Computed values

In₂B₂N₃P (Pmm2, orthorhombic) by rSCAN -> calculated band gap 0.00 eV